isolated Mo adatom on W(110) with 25% Zn in the top layer by transition-state theory on RPBE with r2SCAN+rVV10's prefactor (remark: not checked against measurements; the added element's arrangement is assumed) -> per-path rate constant for hopping in the lowest-barrier direction at 25 °C 1.1e-16 s⁻¹, per-path rate constant for hopping in the lowest-barrier direction at 100 °C 5.9e-11 s⁻¹, per-path rate constant for hopping in the lowest-barrier direction at 250 °C 0.00020 s⁻¹, per-path rate constant for hopping in the lowest-barrier direction at 400 °C 0.85 s⁻¹
Ge adatom on Ru(0001) by transition-state theory on PBEsol with r2SCAN+rVV10's prefactor (remark: the same calculation in r2SCAN+rVV10 missed its lab check on barriers) -> per-path rate constant for hopping in the lowest-barrier direction at 25 °C 4.6e+08 s⁻¹, per-path rate constant for hopping in the lowest-barrier direction at 100 °C 2.7e+09 s⁻¹, per-path rate constant for hopping in the lowest-barrier direction at 250 °C 2e+10 s⁻¹, per-path rate constant for hopping in the lowest-barrier direction at 400 °C 6.1e+10 s⁻¹
a single Ir adatom on bare RuAl(110) by transition-state theory on r2SCAN+rVV10 with rev-vdW-DF2's prefactor (remark: this method missed its lab check on barriers; the program warned about an electronic state; the slab's magnetism may be an artefact) -> per-path rate constant for hopping in the lowest-barrier direction at 25 °C 12 s⁻¹, per-path rate constant for hopping in the lowest-barrier direction at 100 °C 2200 s⁻¹, per-path rate constant for hopping in the lowest-barrier direction at 250 °C 810000 s⁻¹, per-path rate constant for hopping in the lowest-barrier direction at 400 °C 2.2e+07 s⁻¹
isolated Cu adatom on Mo(110) with 25% Pd in the top layer by transition-state theory on PBEsol with r2SCAN+rVV10's prefactor (remark: not checked against measurements; the added element's arrangement is assumed) -> per-path rate constant for hopping in the lowest-barrier direction at 25 °C 63000 s⁻¹, per-path rate constant for hopping in the lowest-barrier direction at 100 °C 2e+06 s⁻¹, per-path rate constant for hopping in the lowest-barrier direction at 250 °C 1.1e+08 s⁻¹, per-path rate constant for hopping in the lowest-barrier direction at 400 °C 9.5e+08 s⁻¹